Ti on Si's site near the interface of pseudomorphic Si0.75Ge0.25 on Si(001), 2.0 Å on the Si side of interface 1, site bonded to 4 Si atoms | HSE06 hybrid DFT (remark: one site in one model; shallow levels aren't counted) | equilibrium trap charge state with the Fermi level at Ev of Si0.75Ge0.25 0.00 e | stable charge state for the Fermi level at the Si0.75Ge0.25 conduction band minimum -1 e